Calculated properties

formula; symmetry; system; method; remark; static dielectric constant κ
BaZnTe2O7; Ama2, no. 40; at 2.5 gigapascals; r2SCAN; -; 14
RbLiHgTe2; I-4m2; -; PBEsol; doubtful; 15